{"compound": "palladium indium tantalum oxide (PdInTaO₆)", "space_group": "P4₂nm", "method": "DFT (r2SCAN)", "r2SCAN-calculated gap in the absence of spin-orbit effects [eV]": 1.20}
{"compound": "lead lutetium selenide (PbLu₂Se₄)", "space_group": "Pnma", "method": "r2SCAN+rVV10 shifted to the HSE06 gap", "refractive index n along [100] at λ = 589 nm": 3.13, "n_b(589 nm)": 3.12, "n_c(589 nm)": 3.14}
{"compound": "V-Mo-Sn compound V₁₂MoSn₃", "space_group": "Pmmm", "method": "DFT (r2SCAN)", "N(E_F) with SOC [per eV per atom]": 1.04}
{"compound": "cobalt manganese nitride (CoMn₃N₄)", "space_group": "I4̄2m", "method": "DFT (r2SCAN)", "reflectance at a wavelength of 450 nm [%]": 52, "reflectance at a wavelength of 550 nm [%]": 48, "reflectance at a wavelength of 633 nm [%]": 43, "reflectance at a wavelength of 650 nm [%]": 43}